{"formula": "BiLu2AsO8", "sg": "C2", "xc": "DFT-HSE06", "calculated lowest direct bandgap [eV]": 3.106}
{"formula": "Pb5Se4Te", "sg": "R-3m", "case": "at 8 GPa", "xc": "HISS", "calculated lowest direct bandgap [eV]": 0.468}
{"formula": "AlGaIn2Sb4", "sg": "Pm", "xc": "HISS+SOC", "calculated lowest direct bandgap [eV]": 0.481}
{"formula": "SrB2PtO6", "sg": "R-3", "xc": "HLE16", "calculated lowest direct bandgap [eV]": 2.307}
{"formula": "HgGeF6", "sg": "R-3m", "case": "on the lattice of HgHfF6", "xc": "MGGAC", "calculated lowest direct bandgap [eV]": 3.489}
{"formula": "ScNaTe2", "sg": "R3m", "case": "on the lattice of ScAgTe2", "xc": "revTPSS", "calculated lowest direct bandgap [eV]": 1.548}
{"formula": "HgMg4S5", "sg": "R3m", "xc": "evGW0@PBEsol", "calculated lowest direct bandgap [eV]": 2.340}
{"formula": "Mg2Zn2SSe3", "sg": "P3m1", "case": "+1% uniaxial strain along [11-20]", "xc": "B1WC", "calculated lowest direct bandgap [eV]": 2.533}
{"formula": "MoO2", "sg": "R3m", "xc": "r²SCAN+D3(BJ)", "calculated lowest direct bandgap [eV]": 1.615}
{"formula": "SnTi2O6", "sg": "Ima2", "xc": "DFT-r2SCAN", "calculated lowest direct bandgap [eV]": 4.061}
{"formula": "HgCd5S4Se2", "sg": "P3m1", "xc": "DFT-HSE06", "calculated lowest direct bandgap [eV]": 1.392}
{"formula": "CoAuS2", "sg": "R-3m", "xc": "CAM-B3LYP", "calculated lowest direct bandgap [eV]": 5.238}
{"formula": "Sr2AlNbO6", "sg": "Fm-3m", "case": "-0.8% uniaxial strain along [110]", "xc": "DFT-r2SCAN", "calculated lowest direct bandgap [eV]": 3.461}
{"formula": "LiNaMoSe4", "sg": "I-4", "xc": "TASK", "calculated lowest direct bandgap [eV]": 1.938}
{"formula": "HfSe3", "sg": "P21/m", "xc": "rVV10", "remark": "doubtful: the gap is so narrow that the bands may be crossed or inverted", "calculated lowest direct bandgap [eV]": 0.435}
{"formula": "AlOCl", "sg": "Pmmn", "xc": "SG4", "calculated lowest direct bandgap [eV]": 6.057}